{"formula": "Mo(110) (clean surface)", "case": "C atom (bonded to 3 H and C; one of 8 alike) of intact adsorbed Ta(NtBu)(NEt2)3, coverage 0.65 per nm²", "xc": "RPBE ΔSCF on r2SCAN+rVV10 geometries", "remark": "not checked against measurements; the hole is probably overscreened in this small cell; a charge-transfer final state, so the main line may lie higher", "core-level C 1s binding-energy shift (relative to C bonded to 3 H and C in gaseous Ta(NtBu)(NEt2)3, a weighted mean over 9 such atoms, after adding the adsorbate-free surface's work function) [eV]": -0.05}